InS (indium monosulfide) [Pnnm] by TASK => energy at which optical absorption first reaches 10 per micrometre 2.857 eV, reflectivity R(λ = 589 nm) 22.68 %, real refractive index (589 nm) 2.819, real refractive index (193 nm) 2.084, extinction coefficient at 193 nm 1.779
Kr (krypton) [Fm-3m], external pressure of 2 GPa by HSE06+D3 => energy at which optical absorption first reaches 10 per micrometre 9.508 eV, reflectivity R(λ = 589 nm) 3.883 %, real refractive index (589 nm) 1.491, extinction coefficient at 589 nm 0.000, real refractive index (193 nm) 1.590, extinction coefficient at 193 nm 0.000; vs expt.: Kr (solid, Fm-3m) at ambient pressure: refractive index 1.367 (at 589 nm, 67 K)